Computed values

## magnesium lanthanum copper phosphide (Mg2LaCuP3) (P63/mmc, No. 194)
PBEsol results
K_0: 70 GPa

## potassium magnesium antimonide (KMg4Sb3) (R-3m, No. 166)
PBEsol results
K_0: 29 GPa

## Sn2Bi2STe4 (P-3m1, No. 164)
LDA results
K_0: 43 GPa

## B2NP (R3m, No. 160)
PBEsol results
K_0: 223 GPa

## NbV3C4 (Pmmm)
MACE-MPA-0 (machine-learned potential) results
K_0: 321 GPa

## Ta3Sc2Zn (P4/mmm)
PET-OMat-S (machine-learned potential) results
K_0: 113 GPa

## Ag2ZnAsS4 (I-42m)
PET-OMAD-S (machine-learned potential) results
K_0: 66 GPa

## strontium nickel silicide (Sr2NiSi3) (Pmm2, No. 25)
SevenNet-l3i5 (machine-learned potential) results
K_0: 61 GPa

## PbSn4SeTe4 (I4/mmm, No. 139)
PET-MAD-S 1.6 (machine-learned potential) results
K_0: 39 GPa

## radium strontium selenide (RaSrSe2) (R-3m, No. 166)
PET-MAD-S 1.6 (machine-learned potential) results
K_0: 38 GPa

## intermetallic TaFe2In (Fm-3m, No. 225)
MACE-MPA-0 (machine-learned potential) results
K_0: 177 GPa

## intermetallic Ca2RuNi2 (Immm, No. 71)
PBEsol results
K_0: 85 GPa

## intermetallic ScAg2Zn (Fm-3m, No. 225)
PBEsol results
K_0: 103 GPa

## In3Al2NP4 (R3m, No. 160)
PET-OMAD-S (machine-learned potential) results
K_0: 79 GPa

## Hf3TiCN3 (I4mm, No. 107)
PBEsol results
K_0: 271 GPa

## BaSr3S4 (Cmmm)
PET-OMAD-S+D3(BJ) (machine-learned potential) results
K_0: 55 GPa

## BeZnSi2Bi4 (I-4, No. 82)
PBEsol results
K_0: 48 GPa

## Ta6ZnGa2Al3 (C2)
SevenNet-0 (machine-learned potential) results
K_0: 143 GPa

## intermetallic TiNbAu (P4/nmm, No. 129)
PBEsol results
K_0: 167 GPa

## Mg2IrCuN2 (Pmmm)
PBEsol results
K_0: 130 GPa

## BaAg2AlSn (Imm2)
PET-OMat-S (machine-learned potential) results
K_0: 45 GPa

## intermetallic LaScAl2 (P4/mmm, No. 123)
PBEsol results
K_0: 65 GPa

## intermetallic MgHfIrIn (F-43m, No. 216)
HSE06 results
K_0: 148 GPa

## La2Mn2O3S2 (I4/mmm)
PET-OMat-S (machine-learned potential) results
remark: not the ground state
K_0: 79 GPa